Simulation summary

At the LAK on r2SCAN geometries level, a Zn atom (bonded to 4 O; 3.88 Å from the defect) at an O vacancy holding two H (charge 0; as two H on metals; the missing O was bonded to 3 Ga; nearest metals Ga at 1.6 Å, Ga at 2.1 Å, Ga at 2.8 Å, Ga at 2.9 Å and Zn at 3.3 Å) in amorphous InGaZnO₄ cooled from the melt at 3 K/ps (remark: such values missed their lab check; a learned potential made the glass; includes a lasting rearrangement of the glass) shows a C_Q(⁶⁷Zn) of -22.4 MHz.